Formula & Case & Functional & Remark & Infrared band strength per cell for out-of-plane polarisation [km/mol] \\
\hline
alpha-cristobalite SiO$_{2}$ (101) surface carrying 4.9 × 10¹⁴ single silanols/cm² & band of the Si-O stretch of OH bonded to Si (one mode per cell) at the reacting site after the step B-O-H* + Hf(NMe2)4 → B-O-Hf(NMe2)3* + HNMe2 (earlier: BCl3 binds at O-H and loses Cl as HCl, then H2O replaces the grafted group's Cl with OH, releasing HCl (twice)), simulation cell of 1.6 nm² & rev-vdW-DF2 & not checked against measurements; the product may have lower forms & 180 \\